Calculated properties

| Compound | Symmetry | System | Theory | Remark | Result |
|---|---|---|---|---|---|
| Nb2VW intermetallic | P4/mmm | Zr_V, 1 in 8 | DFT-HSE06 | not the ground state; doubtful | substitution energy 0.52 eV |
| zirconium tungsten molybdenum sulfide (ZrWMoS6) | Cm | freestanding sheet, 2 layers | HSE06+D3 | - | average nearest-neighbor distance ⟨dNN⟩ 2.410 Å; thickness excluding van der Waals radii 9.476 Å; average spacing between neighboring layers 6.263 Å |
| CuIn5 intermetallic | I4/mcm | (100) surface plane, 3.5 Å film | DFT-PBEsol | - | workfunction 4.07 eV |
| MgHf2C | R3m | (11-20) surface, 4.9 Å film | DFT-HSE06 | - | computed bandgap energy 0.00 eV |
| silver copper antimonide (AgCuSb) | I4/mmm | (100) surface plane, 8.3 Å film | DFT-r2SCAN | - | average nearest-neighbor distance ⟨dNN⟩ 2.623 Å; slab thickness between the outermost nuclei 6.530 Å; shortest nearest-neighbor distance 2.574 Å |
| ZrPdIn5 intermetallic | P4/mmm | - | DFT-r2SCAN | - | unit-cell edge length a 4.642 Å; unit-cell parameter c 7.201 Å |
| Mo3Ag | Cmmm | neutral Ag vacancy, 36-atom cell | SOGGA | - | density of states within about 0.4 eV of the Fermi energy 0.727 states/eV per atom |
| S4Se2Ti3 | P3m1 | P_Se (site 2 of 2), 1 in 8 | SG4 | doubtful: it includes the strain energy of another functional's geometry | substitution energy 1.61 eV |